Compound	Space group	Case	Theory	Remark	Result
ZnNi$_9$O$_{10}$	P$\bar{1}$, No. 2	-	r2SCAN+U (on a learned potential's structures, which DFT didn't relax again where its forces were small, with any size correction from that potential's own relaxations)	here with no correction for the supercell's size	oxygen vacancy migration energy for three-dimensional diffusion 2.55 eV
CaCd$_{15}$O$_{16}$	Im$\bar{3}$m, No. 229	-	HSE06	-	volume 13.1 Å³/atom
Sr$_2$Sc$_2$O$_5$	Pbam, No. 55	-	r2SCAN, averaged at 300 K, over all directions	-	average hole effective mass 3.66 m_e
NiPtGe$_2$	P2$_1$/m, No. 11	(011) face, no spin	r2SCAN	-	surface energy γ 1.14 J/m2
Ni$_5$Pt$_6$Ge	Immm, No. 71	-	r2SCAN	-	ρ 15.89 g/cm3; energy above the lowest-energy combination of other phases 24 meV atom⁻¹; cohesive energy of the solid 5.28 eV/atom; N(E$_F$) 0.92 per eV per atom
ordered Mg$_{0.8}$Zn$_{0.2}$O	C2/m, No. 12	(101) face	r2SCAN+rVV10	-	surface energy γ 1.22 J/m2
Hg$_2$GeSiP$_4$	I$\bar{4}$, No. 82	-	the study of doping limits (r2SCAN, against HSE06's band edges)	-	n-type doping limit below the conduction band minimum 0.13 eV; p-type doping limit relative to the valence band maximum 0.18 eV; larger of the n-type and p-type doping limits 0.18 eV
Ga$_2$TeSe$_2$	Cc, No. 9	-	r2SCAN+rVV10	-	total magnetic moment per atom 0.00 μB/atom
pentacopper silicide (Cu$_5$Si)	R32, No. 155	-	r2SCAN	-	total magnetic moment per atom 0.00 μB/atom
In$_3$AsO$_7$	C222$_1$, No. 20	-	DD-r2SCANH with spin-orbit coupling	-	minimum direct energy gap less the fundamental gap with the dielectric-dependent hybrid DD-r²SCANH 0.25 eV
Li$_4$Ca$_3$Si$_2$N$_6$	C2/m, No. 12	(001) face	r2SCAN	may be polar	surface energy γ 1.43 J/m2
ThRu$_3$B$_2$	P6/mmm, No. 191	(20$\bar{2}$1) face	r2SCAN	-	surface energy γ 2.09 J/m2